Calculated properties

crystal & space group & case & theory & remark & result \\
\hline
gaseous GeFI3 & - & name: fluorotriiodogermane & binary-encounter-Bethe (BEB) theory on Hartree-Fock orbitals with an ωB97M-V threshold & not checked against measurements & maximum total electron ionization cross section σ$_{max}$ 17.9 Å²; incident electron energy at maximum ionization cross section 60 eV \\
third transition state in the aqueous cleavage of the Zr-O bond of Zr(OH)3-OZr(OH)3 (a cluster model of ZrO2) by HO2⁻ (keeping its O-O bond) & - & 3 further explicit waters, etchant at 1 mol/L, a path on which the metal first binds the new group; at this point: Zr-O forms and H transfer & ωB97M-V/SMD//B3LYP-D4 & - & Zr–O(leaving group) Wiberg bond index 1.02; IAO charge on the central Zr atom 1.74 e; net atomic charge of the leaving O from IAO population analysis -0.85 e; WBI(Zr–O, forming) 0.08 \\
gas-phase reaction MoH2Cp2 + SiH3OSiOSiH3 → MoH(SiH(OSiH3)2)Cp2 & - & second reactant: a molecular model of a twofold Si, which is a silylene; surface modeled: silica & transition-state theory with Eckart tunneling on r2SCAN-D4//ωB97X-D3(BJ) & not checked against measurements & log10 of the high-pressure-limit rate constant (cm³ molecule⁻¹ s⁻¹) at 100 °C -13.4; log10 of the high-pressure-limit rate constant (cm³ molecule⁻¹ s⁻¹) at 200 °C -13.9; log10 of the high-pressure-limit rate constant (cm³ molecule⁻¹ s⁻¹) at 300 °C -14.2; log10 of the high-pressure-limit rate constant (cm³ molecule⁻¹ s⁻¹) at 400 °C -14.4 \\
a-SiCN:H with 21 at.% H (modeled as Si$_{46}$N$_{32}$C$_{26}$H$_{28}$) & - & reaction Si-H + H2O → Si-OH + H2 of one molecule with one Si-H bond, Si–H 1.48 Å, one bond taken as typical, target Si bearing 1 H, 1 N and 2 C, outgoing H linked to 1 Si & transition-state theory on r2SCAN+rVV10 & not checked against measurements; the glass is a bond-switching model; this glass's gap and easiest reactions may be those of defects; may be several orders of magnitude too high; no tunnelling or back reaction & log₁₀ k (k in s⁻¹, from the reactant complex, 25 °C) -16.0; log₁₀ of the pseudo-first-order rate constant per bond in s⁻¹, in equilibrium with gas at 1 bar and 25 °C -16.0 \\
gas-phase dissociation MoCp2F2 → MoCp2F + F & - & - & r2SCAN-D4//ωB97X-D3(BJ) & not checked against measurements & bond dissociation energy at 0 K 4.13 eV \\
wurtzite-type AlN with gallium substituted on 12.5% and lanthanum on 12.5% of the cation sites & - & stress-free, Al$_{36}$Ga$_6$La$_6$N$_{48}$ SQS supercell, one configuration, monodomain & DFT-r2SCAN & the same calculation in r2SCAN+rVV10 missed its lab check & d$_{33}$ 6.4 pm/V; d$_{31}$ -2.7 pm/V; d$_{15}$ -6.2 pm/V; effective thin-film piezoelectric constant d33,f, clamped in plane, along c 4.57 pm/V \\
amorphous InGaZnO4 & - & O atom (neighbours Zn at 1.95 Å (which has 5 O), In at 2.10 Å (6 O), In at 2.10 Å (5 O); H at 2.25 Å; 2.25 Å from the defect) at an O vacancy holding one H (charge -1; as H on metal; the missing O was bonded to 3 In and 1 Zn; nearest metals Zn at 1.6 Å, In at 1.9 Å, In at 2.4 Å, In at 2.4 Å and Ga at 3.5 Å) & LAK on r2SCAN geometries & such values missed their lab check; a learned potential made the glass; metals trap two of the electrons, and in HSE06 such forms are almost never as stable as charge +1 & C_Q(¹⁷O) 3.84 MHz; EFG asymmetry parameter η 0.43 \\
bond-breaking step that turns adsorbed CHNH into adsorbed HCN plus hydrogen adatom on Co/Si-terminated CoSi$_2$(110) & - & - & r2SCAN+rVV10//rev-vdW-DF2 & the same calculation in rev-vdW-DF2 missed its lab check & activation energy from the adsorbed reactant 1.39 eV \\
the gas-phase reaction Fe(iPr-amd)3 + H2O → Fe(OH)(iPr-amd)2 + HiPr-amd & - & iPr-amd: N,N'-diisopropylacetamidinato & PBE0-D3(BJ) & not checked against measurements; a ground state's spin is unsure; the barrier from the reactants' complex may be much higher & Δ‡H (one step, 298 K, from separated reactants) 14.4 kJ mol⁻¹; ΔS^‡ of the elementary step at 298 K and 1 bar, vs. separated reactants -178 J/(mol K) \\
cyclo-CCHCHCHCH_ads at the Ni(111) surface & - & - & RPBE//rev-vdW-DF2 & the same calculation in rev-vdW-DF2 missed its lab check & reaction energy of formation from gaseous CH$_4$ and gaseous H$_2$ 7.23 eV \\
polar orthorhombic HfO$_2$ & Pca2$_1$ & Hf-site vacancy, charge -3, spin 1/2, about C1 symmetry, nucleus: O with 2 Hf at 2.11 to 2.12 Å and 1 O at 2.20 Å, with the most spin & DFT-HSE06 & this charge is never the stable one; the electron may be partly the host's own & isotropic hyperfine parameter a for ¹⁷O -46.4 MHz; axial component of the ¹⁷O hyperfine tensor, (A∥ − A$_{iso}$)/2 -123 MHz; quadrupolar coupling constant χ of oxygen-17 -13.4 MHz; EFG asymmetry parameter η 0.30; Voronoi atomic spin population ρ 0.807 electrons; s-orbital spin population in the atom's PAW sphere 0.012 electrons \\
gas-phase dissociation Co(allyl)(CO) → Co(CO) + allyl & - & - & B2GP-PLYP-D3(BJ)//ωB97X-D3(BJ) & not checked against measurements & bond dissociation energy at 0 K 2.92 eV \\
loss of Cl⁻ from SiHFCl$_2$ on gas-phase electron attachment to leave neutral SiHFCl & - & - & PBE0-D3(BJ)//ωB97X-D3(BJ) & not checked against measurements & minimum energy thermochemically required for the reaction at 0 K 1.24 eV \\
intermediate in the aqueous cleavage of the Si-O bond of Si(OH)-O at a bridgehead of the cage Si(OSiH2O)3SiH (a cluster model of SiO2) by H3PO4 & - & 3 further explicit waters, etchant at 1 mol/L, associative path; at this point: adduct & B3LYP-D4/C-PCM & - & distance between the central Si and the leaving O 1.745 Å \\
Al & Fm$\bar{3}$m & Al-site Re at the energy barrier top for 1/6[11$\bar{2}$] shear on (111) & DFT-r2SCAN & - & d$_{NN}$(Re), site closest to fault plane 2.712 Å; shortest interatomic distance to Re at a site far from the fault 2.743 Å; relaxation volume at a bulk-like site far from the fault plane -6.0 Å^3 \\
beta-Si3N4 & P63/m & Mg on Si's site next to a vacancy of N, charge -2, spin 1/2, on the N site with 3 Si at a mean 1.73 Å, about Cs symmetry, nucleus: N with 2 Si at 1.66 Å and 1 Mg at 2.00 Å, 3.05 Å from the atom with the most spin & r2SCAN on HSE06 geometries & in a test radical the isotropic part was over 25% off the all-electron value & ¹⁴N isotropic hyperfine coupling constant 7.70 MHz; dipolar hyperfine coupling T of ¹⁴N (A∥ = A$_{iso}$ + 2T) 0.76 MHz \\
bond-breaking step that turns adsorbed CH$_3$NCH$_2$ into adsorbed CH$_3$NCH plus hydrogen adatom on Al/Ni-terminated NiAl(110) & - & - & rev-vdW-DF2 & not checked against measurements & Δ$_r$E for separately adsorbed species -0.13 eV \\
HI on the Al/Sc-terminated (111) surface of Al$_3$Sc & - & - & detailed balance with unit sticking on r2SCAN+rVV10//rev-vdW-DF2 & the same calculation in rev-vdW-DF2 missed its lab check on binding energies & lg(k$_{des}$/s⁻¹) at T = 200 °C 9.4; lg(k$_{des}$/s⁻¹) at T = 300 °C 10.2; lg(k$_{des}$/s⁻¹) at T = 400 °C 10.8 \\
phenol adsorbed on α-cristobalite SiO2(101) with 4.9 single silanols per nm² & - & coverage 0.61 per nm², intact & r2SCAN+rVV10 & - & deformation energy of the substrate 0.18 eV; deformation energy of the adsorbate 0.02 eV; interaction energy of the deformed adsorbate and surface -1.10 eV; nonlocal dispersion component of E$_{ads}$ -0.27 eV \\
gaseous Mo(EtCp)(NO) & - & name: (ethylcyclopentadienyl)(nitrosyl)molybdenum & ωB97M-V//ωB97X-D3(BJ) & a ground state's spin is unsure & change in anion energy upon geometry optimization from the neutral structure -0.22 eV \\
CuCl(110) & - & ligand transfer Cl* + Hacac → acac* + HCl, which hands acac to a top Cu atom (originally bonded to 3 Cl), 1.60 nm² cell & r2SCAN+rVV10 & the whole slab distorted, so it may not be the real surface & oxygen-copper distance in the transition-state geometry, for the bond that forms 2.23 Å; hydrogen-chlorine distance in the transition-state geometry, for the bond that forms 1.31 Å; interatomic H-O distance in the activated complex (bond cleaved by the reaction) 2.17 Å; length of the shortest of 3 scissile Cl-Cu bonds in the transition-state geometry 2.68 Å; Cl–Cu separation at the saddle point (longest of 3 bonds broken in the reaction) 4.12 Å; lower-bound estimate of the imaginary harmonic frequency at the transition state 203 1/cm \\
the aqueous equilibrium [Y(OH)(H2O)7]²⁺ ⇌ [Y(OH)2(H2O)5]⁺ + H2O + H⁺ & - & - & ωB97M-V/C-PCM//B3LYP-D4 with no outer waters and a literature proton hydration energy & the same calculation in ωB97M-V/SMD missed its lab check & pKa value at 25 °C 7.0 \\
gas-phase dissociative ionization e⁻ + AlH(vinyl) → AlH + C2H3⁺ + 2 e⁻ & - & - & CCSD(T)//ωB97X-D3(BJ) & not checked against measurements & minimum energy thermochemically required for the reaction at 0 K 10.92 eV \\
a-InGaZnO (In:Ga:Zn = 3:1:1) & - & H atom (neighbours Zn at 1.76 Å (which has 3 O), In at 1.93 Å (4 O); nearest O at 2.65 and 2.75 Å) at an O vacancy holding two H (charge +2; as one H on metal and a hydroxyl; the missing O was bonded to 1 In and 3 Zn; nearest metals In at 2.0 Å, Zn at 2.1 Å, Zn at 2.3 Å, Zn at 2.8 Å and Zn at 3.1 Å) & HSE06 on r2SCAN geometries & such values missed their lab check, which had only other elements; a learned potential made the glass & ²H quadrupole coupling constant C_Q 0.063 MHz; EFG asymmetry parameter η 0.14 \\
polar orthorhombic (Pca21) ZrO2 with Ca on 3.12% of the cation sites and compensating vacancies on 1.56% of the O sites & - & (001) film at +2% biaxial strain, one quasi-random Zr31CaO63 cell, uniform polarization reversal with the polar and spacer layers swapping roles & DFT (LDA) & the same calculation in r2SCAN+rVV10 missed its lab check; real films switch at far lower fields & intrinsic coercive field from the maximum slope of the switching path, forward 20.9 MV/cm; intrinsic switching field from the maximum slope of the energy path, backward 14.8 MV/cm \\
added Li atom in a-AlN & - & E$_F$ at midgap & DD-PBE0 on r2SCAN geometries & not checked against measurements; a learned potential made the glass & most stable charge state 1 e \\
wurtzite Al0.75Sc0.25N with La on 8.33% of the cation sites & - & (0001) film at -2% biaxial strain, one quasi-random Al32Sc12La4N48 cell & DFT-PBEsol & the same calculation in r2SCAN+rVV10 missed its lab check & ε$_∞$,⊥ 5.78; ε∞ (E ∥ c) 5.95 \\
Al$_3$Ta(110)-Al surface carrying an atomic Br adlayer & - & surface cell area 1.4 nm² & rev-vdW-DF2 & not checked against measurements; lies above a mixture of thinner and denser layers in rev-vdW-DF2 & E$_f$ per adsorbate at 5.7 nm⁻² (average, referenced to Br$_2$(g)) -1.90 eV \\
amorphous Si$_3$N$_4$ (4.3 NH$_2$ and 4.3 NH per nm²) relative to amorphous SiO$_2$ (4.1 OH per nm²) & - & initial uptake of bis(cyclopentadienyl)dihydridomolybdenum with no inhibitor, precursor partial pressure 10 Pa & transition-state theory on ωB97M-V//r2SCAN+rVV10 (no better than guessing on published processes) & r2SCAN+rVV10 missed its lab check on sticking probabilities; first steps on ideal surfaces, not a film's selectivity; one patch of a glass that a learned potential made; the slab has a lower form; this approach missed its lab check on selectivity; uptake on SiO2 may be too high & base-10 logarithm of the uptake rate on Si$_3$N$_4$ normalized to that on SiO$_2$ at 250 °C -15.6; base-10 logarithm of the uptake rate on Si$_3$N$_4$ normalized to that on SiO$_2$ at 350 °C -13.3 \\
heterostructure of monolayer MoS$_2$ on polar monolayer CuGaP$_2$Se$_6$ & - & 2×2 stacked on 1×1, lattice mismatch accommodated by straining the polar layer, when its dipole moment, initially directed away from MoS$_2$, is reversed & optB86b-vdW & not checked against measurements & change in total energy per unit area -1.68 meV/Å^2; Δ[φ(vacuum above) − φ(vacuum below)] 0.579 V; shift in mean atomic-site electrostatic potential of MoS$_2$ with respect to that of the polar layer 0.247 V \\
SiCl$_3$N(CH$_3$)$_2$* → N(CH$_3$)$_2$* + SiCl$_3$* on Si-terminated IrSi(011) (lattice parameters b < a < c) & - & - & harmonic transition-state theory on optB88-vdW//rev-vdW-DF2 & the same calculation in rev-vdW-DF2 missed its lab check on barriers; only an estimate, as no saddle converged; further bonds break past the saddle & log10 k$_{fwd}$ (s⁻¹) at 200 °C 8.3; log10 k$_{fwd}$ (s⁻¹) at 300 °C 9.0; log10 k$_{fwd}$ (s⁻¹) at 400 °C 9.5; log10 of the site-normalized backward rate constant in s⁻¹ at unit coverages, 300 °C -1.3; log10 γ at 300 °C, γ = reaction probability per gas-surface collision -0.5 \\
CuAu & P4/mmm & 1/6[11$\bar{2}$](111) slip & PBEsol on r2SCAN geometries & not checked against measurements & generalized stacking fault energy (GSFE) at the end of the slip path, relaxed only normal to the fault plane 222 mJ/m² \\